First-principles data

Q: What does DFT (r2SCAN) give for ZrTi3N4O2 (No. 8)?
A: The V/N is 11.6 Å³ per atom.

Q: What does MS-B86bl give for ZrTiZn (No. 107)?
A: The V/N is 18.4 Å³ per atom.